DFT results

IrF₆* + B* → IrF₅* + BF* over Ir(211) at an B precoverage of 3.7 per nm², in-plane cell area 1.09 nm² | rev-vdW-DF2 (remark: the barrier may be too high, as the path starts above the reactants' lowest state) | dTS(Ir-F), breaking bond 2.08 angstrom | d(F–B) at the transition state for the incipient bond 2.35 angstrom | ν‡ (magnitude of the imaginary frequency, fixed slab) 29 cm^-1 | net QTAIM charge on the adsorbate in the transition state -1.37 e | ZPE correction to the forward barrier -0.02 eV